Computed values

Task: estimate the rev-vdW-DF2 result for the splitting of SiH$_{3}$CH$_{3}$* into CH$_{3}$* and SiH$_{3}$* on the tetragonal MoSi$_{2}$(112) surface with silicon as the outermost layer (remark: the surface itself rearranges).
Answer: C-Si distance in the transition state (breaking bond) 2.22 Å, magnitude of the transition state's imaginary frequency (rigid slab) 236 cm-1, net Bader charge on the adsorbate in the transition state -0.16 e and zero-point correction to the forward barrier -0.04 eV

Task: estimate the rev-vdW-DF2 result for the reaction SiH2CH2CHCH2* → CH2CHCH2* + SiH2* on Co/Si-terminated CoSi2(110) (remark: the barrier may be too low, as DFT didn't follow the whole path; a much lower path may exist).
Answer: C-Si distance in the transition state (breaking bond) 2.60 Å, magnitude of the transition state's imaginary frequency (rigid slab) 85 cm-1, net Bader charge on the adsorbate in the transition state -0.26 e and zero-point correction to the forward barrier -0.07 eV

Q: What does rev-vdW-DF2 give for SiF$_{3}$CH$_{3}$* dissociation into CH$_{3}$* and SiF$_{3}$* on Mo(110) (remark: the saddle is mainly another motion than the bond's breaking)?
A: The C-Si distance in the transition state (breaking bond) is 1.93 Å, the magnitude of the transition state's imaginary frequency (rigid slab) is 62 cm-1, the net Bader charge on the adsorbate in the transition state is -0.66 e and the zero-point correction to the forward barrier is -0.06 eV.

Q: What does rev-vdW-DF2 give for the reaction SiC* → C* + Si* on Si-terminated PtSi(011) (axes b < a < c)?
A: The C-Si distance in the transition state (breaking bond) is 2.70 Å, the magnitude of the transition state's imaginary frequency (rigid slab) is 172 cm-1, the net Bader charge on the adsorbate in the transition state is -1.07 e and the zero-point correction to the forward barrier is -0.05 eV.

Task: estimate the rev-vdW-DF2 result for Si(CH3)2(ads) → SiCH3(ads) + CH3(ads) on Ni(111).
Answer: C-Si distance in the transition state (breaking bond) 2.41 Å, magnitude of the transition state's imaginary frequency (rigid slab) 139 cm-1, net Bader charge on the adsorbate in the transition state 0.54 e and zero-point correction to the forward barrier -0.02 eV

Task: estimate the rev-vdW-DF2 result for CH$_{3}$ loss from Si(CH$_{3}$)(OC(CH$_{3}$)(CHC(CH$_{3}$)(O)))* on Cu(111) to give SiOC(CH$_{3}$)(CHC(CH$_{3}$)(O))* and CH$_{3}$*.
Answer: C-Si distance in the transition state (breaking bond) 2.92 Å, magnitude of the transition state's imaginary frequency (rigid slab) 90 cm-1, net Bader charge on the adsorbate in the transition state 0.09 e and zero-point correction to the forward barrier -0.04 eV

Q: What does rev-vdW-DF2 give for the elementary step SiI$_{3}$CH$_{3}$* + * → CH$_{3}$* + SiI$_{3}$* on Si-terminated Mo$_{3}$Si(110)?
A: The C-Si distance in the transition state (breaking bond) is 2.27 Å, the magnitude of the transition state's imaginary frequency (rigid slab) is 161 cm-1, the net Bader charge on the adsorbate in the transition state is -0.92 e and the zero-point correction to the forward barrier is -0.04 eV.

Q: What does rev-vdW-DF2 give for the reaction SiHCH3* → CH3* + SiH* on Co(0001)?
A: The C-Si distance in the transition state (breaking bond) is 2.29 Å, the magnitude of the transition state's imaginary frequency (rigid slab) is 206 cm-1, the net Bader charge on the adsorbate in the transition state is 0.21 e and the zero-point correction to the forward barrier is -0.01 eV.

Task: estimate the rev-vdW-DF2 result for the elementary step SiH$_{2}$CH$_{3}$* + * → CH$_{3}$* + SiH$_{2}$* on Si-terminated Mo$_{5}$Si$_{3}$(110).
Answer: C-Si distance in the transition state (breaking bond) 2.33 Å, magnitude of the transition state's imaginary frequency (rigid slab) 246 cm-1, net Bader charge on the adsorbate in the transition state -0.52 e and zero-point correction to the forward barrier -0.05 eV

Q: What does rev-vdW-DF2 give for the reaction SiC* → C* + Si* on Al/Co-terminated CoAl(110)?
A: The C-Si distance in the transition state (breaking bond) is 2.39 Å, the magnitude of the transition state's imaginary frequency (rigid slab) is 139 cm-1, the net Bader charge on the adsorbate in the transition state is -0.95 e and the zero-point correction to the forward barrier is -0.03 eV.

Q: What does rev-vdW-DF2 give for the reaction of adsorbed SiCH3 with adsorbed H to give adsorbed CH4 and adsorbed Si on the (111) surface of NiSi terminated by both Ni and Si?
A: The C-Si distance in the transition state (breaking bond) is 2.22 Å, the C-H distance in the transition state (forming bond) is 1.40 Å, the magnitude of the transition state's imaginary frequency (rigid slab) is 1349 cm-1, the net Bader charge on the adsorbate in the transition state is 0.04 e and the zero-point correction to the forward barrier is -0.09 eV.

Q: What does rev-vdW-DF2 give for SiH$_{3}$CH$_{2}$CHCH$_{2}$* → CH$_{2}$CHCH$_{2}$* + SiH$_{3}$* on Si-terminated RhSi(011) (MnP-type, b < a < c) (remark: it probably has a faster way to split)?
A: The C-Si distance in the transition state (breaking bond) is 2.25 Å, the magnitude of the transition state's imaginary frequency (rigid slab) is 401 cm-1, the net Bader charge on the adsorbate in the transition state is -0.42 e and the zero-point correction to the forward barrier is -0.06 eV.

Q: What does rev-vdW-DF2 give for the SiH$_{2}$CH$_{3}$* → CH$_{3}$* + SiH$_{2}$* step on the Si-terminated IrSi(011) surface, indexed with b < a < c?
A: The C-Si distance in the transition state (breaking bond) is 2.24 Å, the magnitude of the transition state's imaginary frequency (rigid slab) is 215 cm-1, the net Bader charge on the adsorbate in the transition state is 0.35 e and the zero-point correction to the forward barrier is -0.05 eV.

Task: estimate the rev-vdW-DF2 result for SiCl$_{3}$CH$_{3}$* dissociation to CH$_{3}$* and SiCl$_{3}$* on the Si termination of ZrSi$_{2}$(021) (c < a < b setting).
Answer: C-Si distance in the transition state (breaking bond) 2.38 Å, magnitude of the transition state's imaginary frequency (rigid slab) 482 cm-1, net Bader charge on the adsorbate in the transition state -0.56 e and zero-point correction to the forward barrier -0.08 eV

Q: What does rev-vdW-DF2 give for the reaction cyclo[C(CH2CH3)(SiCl)CHCHCHCH]* → (EtCp)* + SiCl* on Ru/Si-terminated CsCl-type RuSi(110)?
A: The C-Si distance in the transition state (breaking bond) is 2.57 Å, the magnitude of the transition state's imaginary frequency (rigid slab) is 154 cm-1, the net Bader charge on the adsorbate in the transition state is 0.07 e and the zero-point correction to the forward barrier is -0.05 eV.

Task: estimate the rev-vdW-DF2 result for *SiCH3 → *CH3 + *Si over Ru(0001).
Answer: C-Si distance in the transition state (breaking bond) 2.36 Å, magnitude of the transition state's imaginary frequency (rigid slab) 126 cm-1, net Bader charge on the adsorbate in the transition state 0.32 e and zero-point correction to the forward barrier -0.06 eV